BiGa2N3 (Cm) | PBE | directionally averaged hole effective mass (harmonic mean) 1.336 m_e
ordered WS0.25Se1.75 (Pm), +1% biaxial strain parallel to (001) | PBE+D3(BJ) | directionally averaged hole effective mass (harmonic mean) 0.768 m_e | strain energy 2.776 meV per atom | avg. in-plane stress (+ = tension) 2.316 GPa
Sr4AlSbO8 (C2/m) | r2SCAN (remark: doubtful) | directionally averaged hole effective mass (harmonic mean) 3.122 m_e
Ba3TiO5 (I4/mcm), +1% biaxial strain parallel to (110) | GLLB-SC (remark: doubtful) | directionally averaged hole effective mass (harmonic mean) 1.297 m_e